Computed values

Crystal  Space group  Case  Theory  Remark  Result  lab value
As2CrKO7  C2  -4.5% biaxial strain in the (001) plane  PBEsol  doubtful: the cells may differ in a second way, such as a distortion that only some of them made, so their differences needn't come from the stated change  strain normal to the (001) plane 11.38 %  -
Li2NbO6Ta  R3  at 4 GPa  r2SCAN  -  hole mass (harmonic mean over directions) 1.999 m_e  -
Hf3ZrO8  P-4m2  -  PBEsol  -  volume 10.9 Å³/atom  -
tetragonal STl  I4/mcm  at 2 GPa  r2SCAN  -  calculated smallest direct gap 1.148 eV  STl (α-NaFeO2 type, R-3m) at ambient pressure: optical gap = 1.0 eV (normal conditions, approximate, optical absorption)
Fe4HfSc  F-43m  -1.5% biaxial strain in the (110) plane  PBEsol  -  calculated band gap 0.00 eV  -
Ge3N2  R3m  -  r2SCAN  -  density of states within about 0.2 eV of the Fermi level 0.232 states/eV per atom  -
Hg2STe  R-3m  -  PBE  -  density of states at the Fermi level 0.542 states/eV per atom; mean Fermi velocity 7.521 10⁵ m/s  -
CuLi3Ni4O8  C2/m  -  r2SCAN  -  net magnetic moment 0.50 μB/atom  -
TaTi  Cmmm  -1.5% uniaxial strain along [100]  PBEsol  -  volume 17.0 Å³/atom  -
AgF2  P4_2/mnm  -  revPBE  -  density of states within about 0.2 eV of the Fermi level 0.601 states/eV per atom  -
AlGe2SbTe5  P3m1  -2% biaxial strain in the (0001) plane  LDA  -  calculated band gap 0.00 eV  -
HgZnSTe  R3m  at 4 GPa  PBE  -  volume 26.1 Å³/atom  -
HfLiZr2  Pmm2  -0.75% uniaxial strain along [001]  PBEsol  -  longest distance from Li to its first shell of neighbours 3.194 Å; mean transverse strain 0.237 %  -
AlGaP2  P-4m2  -  GFN1-xTB (tight binding)  -  volume 21.9 Å³/atom  -
Mn3NiO  P4/mmm  -  PBEsol  -  net magnetic moment 1.46 μB/atom  -
PTe2TiZr  -  sheet  r2SCAN  -  density of states within about 0.2 eV of the Fermi level 0.391 states/eV per atom  -